Simulation summary

Q: What does r2SCAN+rVV10 give for orthorhombic SiAs2 (Pbam)?
A: The bulk modulus K is 26 GPa.

Q: What does AMSET without the carriers' screening of phonons (r2SCAN's bands fitted to HSE06's, with spin-orbit coupling) give for tetragonal CdMgP4Si2 (I-4)?
A: The hole mobility at 600 K (AMSET) is 21 cm2/V·s, the p-type PF_max (AMSET, 600 K) is 27.9 μW/(cm K²), the thermoelectric power from AMSET for 10¹⁹ holes/cm³ at 600 K is 493 uV/K, the peak p-type ZT at 600 K with an assumed lattice thermal conductivity is 1.00, the second-best-axis μ_p at 600 K computed with AMSET is 21 cm2/V·s and the Fröhlich scattering rate for holes in the pristine material at 600 K is 80.1 per ps.

Q: What does DFT-r2SCAN give for the rhombohedral Ce6HoO12(0001) surface (R-3)?
A: The E_vac − E_F is 3.47 eV.

Q: What does isotropic Eliashberg theory in r2SCAN give for monoclinic Al3Sr2Zn (Cm)?
A: The T_c (isotropic Migdal–Eliashberg) is 0.0 K.

Task: estimate the DFT-HSE06 result for orthorhombic HgMg2Se3 (Cmc2_1).
Answer: calculated lowest direct bandgap 2.30 eV and calculated fundamental gap including spin–orbit effects 2.18 eV

Q: What does r2SCAN+rVV10 give for monoclinic AsNa (P2_1/c)?
A: The formation enthalpy is -0.51 eV per atom.
In experiments on AsNa (P212121), the formation enthalpy is -96.2 kJ/mol (single crystal, 298.15 K).

Q: What does DFT-HSE06 give for rhombohedral CsPrS2 (R-3m) (remark: 4f levels left out)?
A: The calculated band gap is 3.04 eV.

Task: estimate the evGW0 from r2SCAN result for trigonal K2P2S6Sn (P-3).
Answer: smallest direct gap from eigenvalue self-consistent GW0 1.86 eV

Task: estimate the DFT-r2SCAN result for rhombohedral HfN4YZr2 (R3m).
Answer: ρ_calc 8.43 g/cc, formation energy with respect to competing phases 25 meV/atom, E_coh per atom 7.09 eV per atom and DOS at the Fermi level 0.28 per eV per atom

Q: What does DFT-HSE06 give for tetragonal Ag2AsCuS4 (I-4)?
A: The calculated band gap is 1.35 eV.

Q: What does DFT-r2SCAN give for hexagonal P3V5 (P6_3/mcm) (remark: the magnetic order is undecided)?
A: The magnetic moment is 0.01 Bohr magnetons per atom.

Q: What does DFT-HSE06 give for tetragonal Bi2ErIO4 (P4/mmm) (remark: 4f levels left out)?
A: The calculated lowest direct bandgap is 2.86 eV.